Calculated properties

| formula | space group | case | theory | remark | result |
|---|---|---|---|---|---|
| CdSnPSb | R3m, No. 160 | at 6 GPa | SevenNet-0 (machine-learned potential) | doubtful: it relaxed to a cell whose proportions differ from the given one's by over 8% | cell volume per atom 27 Å³/atom |
| CoNi7Al8 | Pmmm, No. 47 | +1% biaxial strain in the (001) plane | DFT (PBE) | - | net magnetization 0.0 μ_B/atom |
| Ge2SbBiO5 | P3m1, No. 156 | - | HSE06 hybrid DFT | - | computed band gap 0.0 eV |
| ordered Ga1.5Al0.5O3 | Cm, No. 8 | - | PBE+D3 | doubtful: the differences between the cells may be largely numerical noise or rounding | hole effective mass m_h* harmonically averaged over directions 3.211 m0 |
| CoSO4F | C2/c, No. 15 | - | PBE+U | - | largest on-site spin moment 3.150 μ_B |
| MgZn2O3 | C2/m, No. 12 | C2/m order with 44% unlike pairs | DFT (PBEsol) | - | density 5.857 g/cc; mean nearest-neighbor separation 2.113 Å; lattice parameter a 15.60 Å; length of lattice vector b 3.011 Å; c lattice constant 5.195 Å; angle between the a and c axes of the conventional cell 109.4 degrees |
| YAlO3 | I4/mcm | - | DFT (PBE) | doubtful | hole effective mass m_h* harmonically averaged over directions 2.132 m0 |
| TiPtS2Se2 | P2/m, No. 10 | on the lattice of SnPtS2Se2 | rev-vdW-DF2 | doubtful | N(E) within ~0.2 eV of E_F 0.326 states/eV per atom |